First-principles data

| formula | symmetry | case | functional | electron work function [eV] |
|---|---|---|---|---|
| Sc3Rh2PdGa3 | P-62m | (10-10) surface, 18.6 Å film | r2SCAN | 3.9 |
| Ti3V2C5(010) slab | C2/m, no. 12 | 4.2 Å thin film | r²SCAN+rVV10 | 3.8 |